compound	symmetry	system	theory	remark	result
intermetallic SrMg2Rh	Cmcm, orthorhombic	substitutional Li on the Mg site, 1/16 substitution	HSE06	-	DOS within ~0.4 eV of EF 0.410 states/eV per atom
TiSiO4	F-43m, cubic	-	PBEsol	-	elastic modulus C44 34.18 GPa; Poisson's ratio (Voigt–Reuss–Hill average) 0.396
intermetallic Pt7Cu	Fm-3m, cubic	substitutional Li on the Cu site, 1/4 substitution	PBEsol	-	substitution energy E_sub -1.34 eV
intermetallic TaPd5Al	P4/mmm, tetragonal	neutral antisite Pd on the Ta sublattice, 28-atom host supercell, chemical potentials taken from the elemental phases	MS1	doubtful: it includes the strain energy of another functional's geometry	defect formation energy 1.68 eV